{"compound": "initially bare amorphous HfO2, with O replaced by 2 F at 7.5 per nm²", "system": "recoil ejection of HfF from the surface, recoil group: whole HfF, direction: outward normal, Hf-F bonds to surface: 6, depth of group's Hf below highest atom: 1.82 Å, cell: 1.19 nm², temperature: 0 K", "method": "HSE06 on r²SCAN geometries", "remark": "not checked against measurements; a learned potential made the glass", "frozen-atom removal energy (to take neutral HfF far away with every atom frozen) [eV]": 23.46}